First-principles data

Within PET-OMAD-S (machine-learned potential), NbB2 (space group P63/mmc) is found to have an elastic constant C44 of 202.4 GPa, a Poisson's ratio (Hill average) of 0.184, a longitudinal speed of sound in a polycrystal of 8.831 km/s, a transverse speed of sound in a polycrystal of 5.494 km/s and an elastic Debye temperature of 844.9 K. When NbB2 (P6/mmm) is measured, the Debye temperature is 617 K (calorimetric, low temperature, acoustic modes only convention, low-temperature heat capacity).

VPt7Ge2 (space group I4/mmm) was studied in MACE-MPA-0 (machine-learned potential), where its elastic constant C44 equals 68.41 GPa, its Poisson's ratio (Hill average) equals 0.352, its longitudinal speed of sound in a polycrystal equals 4.170 km/s, its transverse speed of sound in a polycrystal equals 1.993 km/s and its elastic Debye temperature equals 263.9 K.

Within GGA-PBEsol, cubic ZnRu$_{2}$Nb (space group Fm-3m) (using the WRu$_{2}$Zn cell parameters) is found to have an elastic constant C44 of 127.2 GPa, a Poisson's ratio (Hill average) of 0.342, a longitudinal speed of sound in a polycrystal of 6.125 km/s, a transverse speed of sound in a polycrystal of 2.998 km/s and an elastic Debye temperature of 417.4 K.

tetragonal W$_{4}$Ta$_{3}$ (space group I4/mmm) was studied in PET-OMat-S (machine-learned potential), where its elastic constant C44 equals 74.15 GPa, its Poisson's ratio (Hill average) equals 0.352, its longitudinal speed of sound in a polycrystal equals 4.433 km/s, its transverse speed of sound in a polycrystal equals 2.117 km/s and its elastic Debye temperature equals 276.0 K.

Within PET-OMat-S (machine-learned potential), trigonal ScMnSb$_{2}$ (space group P-3m1) is found to have an elastic constant C44 of 67.05 GPa, a Poisson's ratio (Hill average) of 0.240, a longitudinal speed of sound in a polycrystal of 4.210 km/s, a transverse speed of sound in a polycrystal of 2.463 km/s and an elastic Debye temperature of 287.2 K.

Within SevenNet-l3i5 (machine-learned potential), trigonal Ac$_{2}$NOCl (space group P3m1) is found to have an elastic constant C44 of 5.74 GPa, a Poisson's ratio (Hill average) of 0.339, a longitudinal speed of sound in a polycrystal of 2.755 km/s, a transverse speed of sound in a polycrystal of 1.361 km/s and an elastic Debye temperature of 158.3 K.

tetragonal Bi$_{2}$Ti$_{2}$MgHf (space group I4mm) was studied in GGA-PBEsol, where its elastic constant C44 equals 13.27 GPa, its Poisson's ratio (Hill average) equals 0.349, its longitudinal speed of sound in a polycrystal equals 3.542 km/s, its transverse speed of sound in a polycrystal equals 1.705 km/s and its elastic Debye temperature equals 203.9 K.

Hf2FeCu3Al2 (space group P3m1) was studied in PET-OMat-S (machine-learned potential), where its elastic constant C44 equals 57.76 GPa, its Poisson's ratio (Hill average) equals 0.303, its longitudinal speed of sound in a polycrystal equals 4.840 km/s, its transverse speed of sound in a polycrystal equals 2.572 km/s and its elastic Debye temperature equals 346.5 K.

rhombohedral Pd$_{5}$Co (space group R32) was studied in MEAM (force field), where its elastic constant C44 equals 61.09 GPa, its Poisson's ratio (Hill average) equals 0.355, its longitudinal speed of sound in a polycrystal equals 5.354 km/s, its transverse speed of sound in a polycrystal equals 2.540 km/s and its elastic Debye temperature equals 353.3 K.

Within EAM (force field), TiAg4Cu5 (space group P3m1) is found to have an elastic constant C44 of 28.75 GPa, a Poisson's ratio (Hill average) of 0.372, a longitudinal speed of sound in a polycrystal of 4.157 km/s, a transverse speed of sound in a polycrystal of 1.879 km/s and an elastic Debye temperature of 255.6 K.

Within MACE-MPA-0 (machine-learned potential), trigonal Ti$_{4}$Cu$_{5}$Pt (space group P3m1) is found to have an elastic constant C44 of 30.19 GPa and a Poisson's ratio (Hill average) of 0.441.

Co5Ru4Ni (space group P3m1) was studied in MACE-MPA-0 (machine-learned potential), where its elastic constant C44 equals 96.86 GPa, its Poisson's ratio (Hill average) equals 0.274, its longitudinal speed of sound in a polycrystal equals 6.042 km/s, its transverse speed of sound in a polycrystal equals 3.372 km/s and its elastic Debye temperature equals 484.4 K.

cubic SnIrTiLi (space group F-43m) (using the LiHfIrSn cell parameters) was studied in GGA-PBEsol, where its elastic constant C44 equals 76.42 GPa, its Poisson's ratio (Hill average) equals 0.280, its longitudinal speed of sound in a polycrystal equals 4.521 km/s, its transverse speed of sound in a polycrystal equals 2.498 km/s and its elastic Debye temperature equals 327.1 K.

Pb5SnSe3S3 (space group P4/mmm) was studied in GGA-PBEsol, where its elastic constant C44 equals 17.18 GPa, its Poisson's ratio (Hill average) equals 0.273, its longitudinal speed of sound in a polycrystal equals 3.553 km/s, its transverse speed of sound in a polycrystal equals 1.986 km/s and its elastic Debye temperature equals 220.1 K.

rhombohedral ordered Zn$_{0.6}$Hg$_{0.4}$S$_{0.2}$Te$_{0.8}$ (space group R3m) was studied in r²SCAN, where its elastic constant C44 equals 17.17 GPa, its Poisson's ratio (Hill average) equals 0.331, its longitudinal speed of sound in a polycrystal equals 3.328 km/s, its transverse speed of sound in a polycrystal equals 1.673 km/s and its elastic Debye temperature equals 181.1 K.

tetragonal SnNb$_{2}$ (space group I4/mmm) was studied in PET-MAD-S 1.6 (machine-learned potential), where its elastic constant C44 equals 69.83 GPa, its Poisson's ratio (Hill average) equals 0.305, its longitudinal speed of sound in a polycrystal equals 5.199 km/s, its transverse speed of sound in a polycrystal equals 2.753 km/s and its elastic Debye temperature equals 341.1 K.

Within MACE-MPA-0 (machine-learned potential), rhombohedral Pd$_{4}$Ni$_{3}$Co (space group R3m) is found to have an elastic constant C44 of 66.12 GPa, a Poisson's ratio (Hill average) of 0.321, a longitudinal speed of sound in a polycrystal of 5.147 km/s, a transverse speed of sound in a polycrystal of 2.644 km/s and an elastic Debye temperature of 371.2 K.

tetragonal Ti$_{4}$MoN$_{5}$ (space group I4/mmm) was studied in SevenNet-0 (machine-learned potential), where its elastic constant C44 equals 60.97 GPa, its Poisson's ratio (Hill average) equals 0.330, its longitudinal speed of sound in a polycrystal equals 8.254 km/s, its transverse speed of sound in a polycrystal equals 4.157 km/s and its elastic Debye temperature equals 650.1 K.

Within SevenNet-0 (machine-learned potential), Ba4Ge3O10 (space group I4/mmm) is found to have an elastic constant C44 of 56.72 GPa, a Poisson's ratio (Hill average) of 0.266, a longitudinal speed of sound in a polycrystal of 5.399 km/s, a transverse speed of sound in a polycrystal of 3.048 km/s and an elastic Debye temperature of 420.4 K.

tetragonal Ru$_{4}$CuNi$_{2}$Pt (space group P4mm) was studied in MACE-MPA-0 (machine-learned potential), where its elastic constant C44 equals 156.3 GPa, its Poisson's ratio (Hill average) equals 0.317, its longitudinal speed of sound in a polycrystal equals 5.674 km/s, its transverse speed of sound in a polycrystal equals 2.936 km/s and its elastic Debye temperature equals 414.0 K.

Within r²SCAN, cubic CuRuP (space group F-43m) (using the RuPtP cell parameters) is found to have an elastic constant C44 of 54.45 GPa, a Poisson's ratio (Hill average) of 0.332, a longitudinal speed of sound in a polycrystal of 5.307 km/s, a transverse speed of sound in a polycrystal of 2.663 km/s and an elastic Debye temperature of 365.2 K.

Within PET-OMat-S (machine-learned potential), rhombohedral ZnPd$_{2}$CoSc$_{4}$ (space group R-3m) is found to have an elastic constant C44 of 35.27 GPa, a Poisson's ratio (Hill average) of 0.332, a longitudinal speed of sound in a polycrystal of 4.937 km/s, a transverse speed of sound in a polycrystal of 2.475 km/s and an elastic Debye temperature of 317.4 K.

Cd3Hg2ZnS6 (space group P3m1) was studied in Stillinger-Weber (force field), where its elastic constant C44 equals 30.07 GPa, its Poisson's ratio (Hill average) equals 0.290, its longitudinal speed of sound in a polycrystal equals 4.491 km/s, its transverse speed of sound in a polycrystal equals 2.444 km/s and its elastic Debye temperature equals 281.4 K.

tetragonal MnNb$_{8}$ (space group I4/mmm) was studied in MACE-MPA-0 (machine-learned potential), where its elastic constant C44 equals 20.03 GPa, its Poisson's ratio (Hill average) equals 0.403, its longitudinal speed of sound in a polycrystal equals 5.200 km/s, its transverse speed of sound in a polycrystal equals 2.096 km/s and its elastic Debye temperature equals 272.7 K.